DFT results

compound & symmetry & case & functional & remark & energy relative to the R$\bar{3}$ ordering [meV per atom] \\
\hline
CuAlF$_{6}$ & No. 143 & - & PBEsol & doubtful & -8.348 \\
CdIn$_{2}$SiO$_{6}$ & No. 146 & R3 order with 38% unlike pairs & PBEsol & - & 9.623 \\
PdRuF$_{6}$ & No. 147 & - & optPBE-vdW & doubtful: it includes the strain energy of another functional's geometry & 29.48 \\
GeIrF$_{6}$ & No. 147 & - & SevenNet-0 (machine-learned potential) & doubtful: the cells may differ in a second way, such as a distortion that only some of them made, so their differences needn't come from the stated change & 15.34 \\
HfCuF$_{6}$ & No. 147 & - & r2SCAN & doubtful: it includes the strain energy of another functional's geometry & 137.8 \\
cuprous hexafluoroantimonate (CuSbF$_{6}$) & No. 164 & - & vdW-DF2 & doubtful: it includes the strain energy of another functional's geometry & 85.86 \\
cadmium hafnate (CdHfO$_{3}$) & No. 161 & R3 order with 100% unlike pairs & r2SCAN & - & -6.971 \\
MoSbF$_{6}$ & No. 147 & - & r2SCAN & not the ground state; doubtful: it includes the strain energy of another functional's geometry & 3.318 \\
AuNiF$_{6}$ & No. 143 & - & MS0 & doubtful: it includes the strain energy of another functional's geometry & 0.110 \\
CdLa$_{2}$MnO$_{6}$ & No. 146 & R3 order with 43% unlike pairs & MACE-MPA-0 (machine-learned potential) & - & 60.42 \\
CaBiF$_{6}$ & No. 147 & - & r2SCAN & doubtful: it includes the strain energy of another functional's geometry & 131.0 \\
BiInF$_{6}$ & No. 147 & - & HSE06 & doubtful: it relaxed to a cell whose proportions differ from the given one's by over 8% & 7.151 \\
InTlF$_{6}$ & No. 147 & - & PBEsol & - & -2.141 \\
Sr$_{6}$AgPt & No. 147 & - & LDA & doubtful: it includes the strain energy of another functional's geometry & 9.915 \\
CuRhF$_{6}$ & No. 147 & - & BEEF-vdW & doubtful: it includes the strain energy of another functional's geometry & 47.58 \\
Ti$_{3}$V$_{3}$MoCo & No. 69 & - & LDA & doubtful: it includes the strain energy of another functional's geometry & 14.33 \\